DFT results

Task: estimate the r2SCAN result for the (010) surface of Cs2TiF4Cl2 (space group C2/m) (10.3 Å film) (remark: doubtful: it includes the strain energy of another functional's geometry).
Answer: surface energy per unit area 0.1 J/m²

Task: estimate the MACE-MPA-0 (machine-learned potential) result for the (010) surface of LaRu2AlO6 (space group Pmn21) (11.1 Å film).
Answer: surface energy per unit area 0.7 J/m²

Q: What does PBEsol give for the (001) surface of orthorhombic PtSi (space group Pnma, orthorhombic) (d_slab = 11.8 Å)?
A: The surface energy per unit area is 1.7 J/m².

Q: What does HSEsol give for the (100) surface of Au3In4Sn2 (space group I-4m2) (4.6 Å film) (remark: doubtful: it includes the strain energy of another functional's geometry)?
A: The surface energy per unit area is 0.7 J/m².